Simulation summary

gaseous Rh(OH)2, name: dihydroxorhodium
functional: binary-encounter-Bethe (BEB) theory on G0W0 levels//ωB97X-D3(BJ)
remark: not checked against measurements
electron-impact ionisation rate coefficient for Maxwellian electrons at kT = 2 eV: 3.2e-16 m³/s
electron-impact ionisation rate coefficient for Maxwellian electrons at kT = 3 eV: 2.5e-15 m³/s
electron-impact ionisation rate coefficient for Maxwellian electrons at kT = 5 eV: 1.5e-14 m³/s
electron-impact ionisation rate coefficient for Maxwellian electrons at kT = 10 eV: 7.4e-14 m³/s

gaseous SiCl3(OiPr), name: trichloro(isopropoxy)silane
functional: binary-encounter-Bethe (BEB) theory on Hartree-Fock orbitals with an ωB97M-V threshold
remark: not checked against measurements
electron-impact ionisation rate coefficient for Maxwellian electrons at kT = 2 eV: 2e-16 m³/s
electron-impact ionisation rate coefficient for Maxwellian electrons at kT = 3 eV: 2.3e-15 m³/s
electron-impact ionisation rate coefficient for Maxwellian electrons at kT = 5 eV: 1.9e-14 m³/s

gaseous Ga(hfac), name: (hexafluoroacetylacetonato)gallium
functional: binary-encounter-Bethe (BEB) theory on G0W0 levels//ωB97X-D3(BJ)
remark: not checked against measurements
electron-impact ionisation rate coefficient for Maxwellian electrons at kT = 2 eV: 2.8e-16 m³/s
electron-impact ionisation rate coefficient for Maxwellian electrons at kT = 3 eV: 2.4e-15 m³/s
electron-impact ionisation rate coefficient for Maxwellian electrons at kT = 5 eV: 1.7e-14 m³/s
electron-impact ionisation rate coefficient for Maxwellian electrons at kT = 10 eV: 1.1e-13 m³/s

gaseous RuO2I2, name: diiododioxoruthenium
functional: binary-encounter-Bethe (BEB) theory on G0W0 levels//ωB97X-D3(BJ)
remark: not checked against measurements
electron-impact ionisation rate coefficient for Maxwellian electrons at kT = 2 eV: 6.9e-16 m³/s
electron-impact ionisation rate coefficient for Maxwellian electrons at kT = 3 eV: 5.2e-15 m³/s
electron-impact ionisation rate coefficient for Maxwellian electrons at kT = 5 eV: 3.1e-14 m³/s
electron-impact ionisation rate coefficient for Maxwellian electrons at kT = 10 eV: 1.4e-13 m³/s

gaseous Zr(OMe)4(CO), name: carbonyltetramethoxozirconium
functional: binary-encounter-Bethe (BEB) theory on G0W0 levels//ωB97X-D3(BJ)
remark: not checked against measurements
electron-impact ionisation rate coefficient for Maxwellian electrons at kT = 2 eV: 6e-16 m³/s
electron-impact ionisation rate coefficient for Maxwellian electrons at kT = 3 eV: 4.9e-15 m³/s
electron-impact ionisation rate coefficient for Maxwellian electrons at kT = 5 eV: 3.3e-14 m³/s
electron-impact ionisation rate coefficient for Maxwellian electrons at kT = 10 eV: 1.8e-13 m³/s

gaseous BMeF2, name: difluoro(methyl)borane
functional: binary-encounter-Bethe (BEB) theory on G0W0 levels//ωB97X-D3(BJ)
remark: not checked against measurements
electron-impact ionisation rate coefficient for Maxwellian electrons at kT = 2 eV: 2.5e-17 m³/s
electron-impact ionisation rate coefficient for Maxwellian electrons at kT = 3 eV: 3.9e-16 m³/s
electron-impact ionisation rate coefficient for Maxwellian electrons at kT = 5 eV: 4.2e-15 m³/s
electron-impact ionisation rate coefficient for Maxwellian electrons at kT = 10 eV: 3.1e-14 m³/s

gaseous TaCl2Br2, name: dibromodichlorotantalum
functional: binary-encounter-Bethe (BEB) theory on G0W0 levels//ωB97X-D3(BJ)
remark: not checked against measurements
electron-impact ionisation rate coefficient for Maxwellian electrons at kT = 2 eV: 6.8e-16 m³/s
electron-impact ionisation rate coefficient for Maxwellian electrons at kT = 3 eV: 5.1e-15 m³/s
electron-impact ionisation rate coefficient for Maxwellian electrons at kT = 5 eV: 3.2e-14 m³/s
electron-impact ionisation rate coefficient for Maxwellian electrons at kT = 10 eV: 1.5e-13 m³/s

gaseous MoO3, name: molybdenum trioxide
functional: binary-encounter-Bethe (BEB) theory on G0W0 levels//ωB97X-D3(BJ)
remark: not checked against measurements
electron-impact ionisation rate coefficient for Maxwellian electrons at kT = 2 eV: 1.2e-16 m³/s
electron-impact ionisation rate coefficient for Maxwellian electrons at kT = 3 eV: 1.3e-15 m³/s
electron-impact ionisation rate coefficient for Maxwellian electrons at kT = 5 eV: 9.6e-15 m³/s
electron-impact ionisation rate coefficient for Maxwellian electrons at kT = 10 eV: 5.6e-14 m³/s

gaseous Ni(CO)2(OH2), name: aquadicarbonylnickel
functional: binary-encounter-Bethe (BEB) theory on G0W0 levels//ωB97X-D3(BJ)
remark: not checked against measurements
electron-impact ionisation rate coefficient for Maxwellian electrons at kT = 2 eV: 7.8e-16 m³/s
electron-impact ionisation rate coefficient for Maxwellian electrons at kT = 3 eV: 4e-15 m³/s
electron-impact ionisation rate coefficient for Maxwellian electrons at kT = 5 eV: 1.9e-14 m³/s
electron-impact ionisation rate coefficient for Maxwellian electrons at kT = 10 eV: 8.9e-14 m³/s

gaseous CuCp(N2), name: (cyclopentadienyl)(dinitrogen)copper
functional: binary-encounter-Bethe (BEB) theory on G0W0 levels//ωB97X-D3(BJ)
remark: not checked against measurements
electron-impact ionisation rate coefficient for Maxwellian electrons at kT = 2 eV: 8.6e-16 m³/s
electron-impact ionisation rate coefficient for Maxwellian electrons at kT = 3 eV: 5.1e-15 m³/s
electron-impact ionisation rate coefficient for Maxwellian electrons at kT = 5 eV: 2.7e-14 m³/s
electron-impact ionisation rate coefficient for Maxwellian electrons at kT = 10 eV: 1.3e-13 m³/s

gaseous Mo(CO)(CNMe), name: carbonyl(methyl isocyanide)molybdenum
functional: binary-encounter-Bethe (BEB) theory on G0W0 levels//ωB97X-D3(BJ)
remark: not checked against measurements; a ground state's spin is unsure
electron-impact ionisation rate coefficient for Maxwellian electrons at kT = 2 eV: 2.4e-15 m³/s
electron-impact ionisation rate coefficient for Maxwellian electrons at kT = 3 eV: 1.1e-14 m³/s
electron-impact ionisation rate coefficient for Maxwellian electrons at kT = 5 eV: 4.4e-14 m³/s
electron-impact ionisation rate coefficient for Maxwellian electrons at kT = 10 eV: 1.7e-13 m³/s

gaseous Si(nPr)(OMe)3, name: trimethoxy(propyl)silane
functional: binary-encounter-Bethe (BEB) theory on G0W0 levels//ωB97X-D3(BJ)
remark: not checked against measurements
electron-impact ionisation rate coefficient for Maxwellian electrons at kT = 2 eV: 3.9e-16 m³/s
electron-impact ionisation rate coefficient for Maxwellian electrons at kT = 3 eV: 3.8e-15 m³/s
electron-impact ionisation rate coefficient for Maxwellian electrons at kT = 5 eV: 2.8e-14 m³/s
electron-impact ionisation rate coefficient for Maxwellian electrons at kT = 10 eV: 1.6e-13 m³/s